tetragonal ordered Cu2PBr0.5Cl0.5 [No. 82] / MACE-MPA-0 (machine-learned potential) / elastic constant C11 33.91 GPa / elastic constant C12 57.81 GPa / elastic constant C13 36.97 GPa / elastic constant C33 44.04 GPa / elastic constant C44 13.70 GPa